DFT results

V_O near the Al2O3/Si(001) interface, 0.2 Å into the amorphous Al2O3 from interface 1, the upper (001) face of Si against Al2O3, total charge +1, reaction: H in the O vacancy → the vacancy + H on a nearby anion by HISS (remark: one path at one site in one model; not checked against measurements) => reaction energy ΔE_r (E_FS − E_IS) 0.02 eV
Si dangling bond back-bonded to two Si and one O near the interface of the HfO2/SiO2/Si(001) stack, 0.6 Å into the Si from interface 1, the upper (001) face of Si against SiO2, total charge 0, reaction: Si-H + H2O → Si-OH + H2 by HISS (remark: one path at one site in one model; the molecule starts bonded to another atom; the products have a lower arrangement; not checked against measurements) => reaction energy ΔE_r (E_FS − E_IS) 1.92 eV
regular Si-O bond near the interface of SiO2 on the polar faces of GaN, 1.3 Å into the amorphous SiO2 from interface 1, the Ga face, (0001), of GaN against SiO2, total charge 0, reaction: among the atoms of Si-O + H2, a step that breaks Ga-O and H-H and forms Ga-H and O-H by RPBE (remark: one path at one site in one model; not checked against measurements) => reaction energy ΔE_r (E_FS − E_IS) 0.12 eV
threefold-coordinated N with a dangling bond (bonded to three Ga) near the Al2O3/GaN(0001) interface, 1.0 Å into the GaN from interface 2, the N face, (000-1), of GaN against Al2O3, total charge +1, reaction: among the atoms of N-H + H on an anion, a step that breaks N-H, O-H, Al-O, Al-O and Al-O and forms N-H, O-Al and O-H by r²SCAN (remark: one path at one site in one model; the reactants have a lower arrangement; not checked against measurements) => reaction energy ΔE_r (E_FS − E_IS) -0.64 eV
Si dangling bond with two C back-bonds and one N back-bond near the nitridated SiO2/4H-SiC(11-20) interface, 0.6 Å into the 4H-SiC from interface 1, total charge 0, reaction: Si• + H2 → Si-H + H by r2SCAN+rVV10 (remark: one path at one site in one model; the same calculation in HSE06 missed its lab check) => reaction energy ΔE_r (E_FS − E_IS) 0.54 eV
dangling bond of Si3≡C• type near the Al2O3/4H-SiC(0001) interface, 0.9 Å into the 4H-SiC from interface 2, the C face, (000-1), of 4H-SiC against Al2O3, total charge +1, reaction: among the atoms of C-H + H in a bond of the channel, a step that breaks C-Si, C-H and Al-H and forms C-H and C-Al by HISS (remark: one path at one site in one model; the reactants have a lower arrangement; the products have a lower arrangement; the same calculation in HSE06 missed its lab check) => reaction energy ΔE_r (E_FS − E_IS) 1.14 eV
SiO2 on Si0.75Ge0.25(001) strained to Si, Si dangling bond (backed by two Si and one Ge, a model of the Pb1 centre) near the interface, 1.0 Å into the Si0.75Ge0.25 from interface 1, total charge 0, reaction: Si• + HCl → Si-Cl + H by r²SCAN (remark: one path at one site in one model; not checked against measurements) => reaction energy ΔE_r (E_FS − E_IS) 1.33 eV
near-interface Si dangling bond with two O and one Si back-bonds at SiO2 on Si(110), 1.4 Å into the amorphous SiO2 from interface 1, total charge 0, reaction: Si-H → H in one of that atom's back bonds by HSE06 (remark: one path at one site in one model; the bonds that change differ from those named; this method missed its lab check) => reaction energy ΔE_r (E_FS − E_IS) 1.78 eV
intact Si–O bond near the amorphous HfO2/amorphous SiO2 interface, 1.3 Å into the amorphous SiO2 from interface 1, total charge 0, reaction: Si-O + HF → Si-F + H-O by HISS (remark: one path at one site in one model; an end point may not be fully relaxed; the path dips below its start; not checked against measurements) => reaction energy ΔE_r (E_FS − E_IS) 1.19 eV
threefold-coordinated N with a dangling bond (bonded to three Ga) near the Al2SiO5/GaN(0001) interface, 1.1 Å into the GaN from interface 2, the N face, (000-1), of GaN against Al2SiO5, total charge 0, reaction: among the atoms of N• + H2, a step that breaks N-H and forms N-H by r2SCAN+rVV10 (remark: one path at one site in one model; not checked against measurements) => reaction energy ΔE_r (E_FS − E_IS) 0.00 eV
V_O defect in the vicinity of the interface between HfO2/SiO2 and Si0.75Ge0.25(001) coherently strained to Si, 2.6 Å into the amorphous SiO2 from interface 1, the upper (001) face of Si0.75Ge0.25 against SiO2, total charge +1, reaction: among the atoms of Si-H-Si, a step that breaks Si-H and forms O-H by HSE06 (remark: one path at one site in one model; not checked against measurements) => reaction energy ΔE_r (E_FS − E_IS) 1.15 eV
•N=Si2 center near the interface of Si3N4 on Si(001), 4.1 Å into the amorphous Si3N4 from interface 2, total charge 0, reaction: N• + H2 → N-H + H by HISS (remark: one path at one site in one model; the start was held apart, and is no minimum; the H2 is bound to the site; the released atom ends up bonded, not free; a carrier stays in the bands, so the reacting atoms have another charge; not checked against measurements) => reaction energy ΔE_r (E_FS − E_IS) -0.91 eV
non-defect Si–Si bond near the interface of Si(001) covered by Si4O5N2, 0.1 Å into the amorphous Si4O5N2 from interface 2, total charge 0, reaction: Si-Si + H2 → Si-H + H-Si by r²SCAN (remark: one path at one site in one model; not checked against measurements) => reaction energy ΔE_r (E_FS − E_IS) 1.11 eV
threefold-coordinated Ge atom with three O neighbors and a dangling bond in the vicinity of the nitrided-GeO2/Ge(001) interface, 5.1 Å into the amorphous GeO2 from interface 1, total charge 0, reaction: Ge• + H2 → Ge-H + H by HSE06 (remark: one path at one site in one model; the end was held apart, and is no minimum; not checked against measurements) => reaction energy ΔE_r (E_FS − E_IS) 0.94 eV
oxygen vacancy near the a-Al2O3/a-In3GaZn2O8 interface, 1.4 Å into the amorphous Al2O3 from interface 2, total charge +2, reaction: H in the O vacancy + H on a nearby anion → the vacancy + H2 by HSE06 (remark: one path at one site in one model; the reactants have a lower arrangement; the products have a lower arrangement; not checked against measurements) => reaction energy ΔE_r (E_FS − E_IS) 0.80 eV
oxygen vacancy near the a-HfO2/a-InGa3Zn2O8 interface, 0.7 Å into the amorphous InGa3Zn2O8 from interface 1, total charge +2, reaction: H in the O vacancy + H on a nearby anion → the vacancy + H2 by HSE06 (remark: one path at one site in one model; the H2 is bound to the site; the end is hardly a minimum; the reactants have a lower arrangement; not checked against measurements) => reaction energy ΔE_r (E_FS − E_IS) 1.10 eV
near-interface N dangling bond with three Ga back bonds for Si3N4 on polar-oriented GaN, 0.8 Å into the GaN from interface 2, the N face, (000-1), of GaN against Si3N4, total charge 0, reaction: N-H + H′2 → N-H′ + HH′ by r²SCAN (remark: one path at one site in one model; an end point may not be fully relaxed; the path dips below its start; not checked against measurements) => reaction energy ΔE_r (E_FS − E_IS) 0.00 eV
As dangling bond backed by one As atom, one Ga atom and one In atom near the Al2O3 interface with the As-terminated (001) face of In0.5Ga0.5As, 1.3 Å into the In0.5Ga0.5As from interface 1, the upper As-terminated (001) face of In0.5Ga0.5As against Al2O3, total charge 0, reaction: As-H → bare As + H in a nearby bond by HISS (remark: one path at one site in one model; the bonds that change differ from those named; not checked against measurements) => reaction energy ΔE_r (E_FS − E_IS) 0.53 eV
a regular In-O bond near the interface of amorphous Al2O3 on amorphous InGaZn4O7, 2.0 Å into the amorphous InGaZn4O7 from interface 2, total charge 0, reaction: among the atoms of In-O + HF, a step that breaks In-O, Zn-F, Zn-O, Zn-O, O-H and Al-O and forms In-F, Zn-O, Zn-O, Zn-F, O-Al, Al-O and O-H by HSE06 (remark: one path at one site in one model; not checked against measurements) => reaction energy ΔE_r (E_FS − E_IS) -0.67 eV
Si dangling bond (backed by two O and one Ge) near the interface of SiO2 on Ge(001), 1.1 Å into the amorphous SiO2 from interface 2, total charge 0, reaction: Si-H → bare Si + H in a nearby bond by HSE06 (remark: one path at one site in one model; this method missed its lab check) => reaction energy ΔE_r (E_FS − E_IS) 2.51 eV
normal In-O bond near the amorphous SiO2/amorphous InGaZnO4 interface (model 2), 0.4 Å into the amorphous SiO2 from interface 1, total charge 0, reaction: among the atoms of In-O + H2, a step that breaks H-H and forms In-H and O-H by r²SCAN (remark: one path at one site in one model; not checked against measurements) => reaction energy ΔE_r (E_FS − E_IS) 1.35 eV
O vacancy near the amorphous-Al2O3/bixbyite-In2O3(001) interface, 1.1 Å into the amorphous Al2O3 from interface 2, total charge 0, reaction: the O vacancy + H2 → 2 H on its cations by r²SCAN (remark: one path at one site in one model; an end point may not be fully relaxed; may include a change elsewhere in the stack; not checked against measurements) => reaction energy ΔE_r (E_FS − E_IS) -1.26 eV
V_N near the Si2N2O/Si(001) interface, 0.4 Å into the amorphous Si2N2O from interface 1, total charge +1, reaction: among the atoms of the N vacancy + H2, a step that breaks Si-Si and H-H and forms Si-H, Si-H and Si-H by HISS (remark: one path at one site in one model; the H2 is bound to the site; not checked against measurements) => reaction energy ΔE_r (E_FS − E_IS) -2.02 eV
an As dangling bond (backed by two Ga and one As) near the interface of Al2O3 on As-terminated GaAs(001), 1.2 Å into the GaAs from interface 1, the upper As-terminated (001) face of GaAs against Al2O3, total charge 0, reaction: As• + H2 → As-H + H by LC-ωPBE (remark: one path at one site in one model; the dangling bond's spin starts on another atom; the released atom ends up bonded, not free; not checked against measurements) => reaction energy ΔE_r (E_FS − E_IS) -0.15 eV